substrate-free HfO2 film 8 cation layers thick, cut parallel to the (110) plane of the monoclinic P21/c crystal, O-to-N exchange at 3:2, 1× per face per 38 Å² cell by one-shot HSE06 on r2SCAN+rVV10 orbitals and geometries (remark: not checked against measurements) -> specific surface energy (mean of both faces, relative to the crystal and free NH3 and H2O at 0 K) 3.47 J m⁻², ΔE vs. bulk m-phase (P21/c) and free NH3 and H2O at 0 K 1024.1 meV per cation, reaction energy per 3 O replaced by 2 N in the bare film, consuming NH3 and releasing H2O (negative if favorable) 4.610 eV, ionisation energy change ΔIE from the bare film (bulk band-edge reference, two-face average) 0.07 eV
a free-standing (112) film of 8 cation layers cut from tetragonal (P42/nmc) ZrO2, indexed on a 3.6 × 3.6 × 5.2 Å cell, with 1 × (O replaced by 2 Cl) on each face per 37 Å² cell by LDA on r2SCAN+rVV10 geometries (remark: not checked against measurements; it may have no barrier to the lower form; only metastable) -> specific surface energy (mean of both faces, relative to the crystal and free HCl and H2O at 0 K) 0.63 J m⁻², ΔE vs. bulk m-phase (P21/c) and free HCl and H2O at 0 K 236.8 meV per cation, reaction energy ΔEr of the pristine film with HCl, releasing H2O, per O replaced by 2 Cl (negative if favourable) -2.692 eV, absolute vacuum-level difference between the two surfaces 0.00 eV